First-principles data

compound & symmetry & functional & mixing enthalpy with respect to Cm Bi₃SbS₂Te₄ and Cm Bi₃SbS₂Se₄ [meV atom⁻¹] \\
\hline
Bi₃SbS₂Te₃Se & Cm & optB88-vdW & 7.458 \\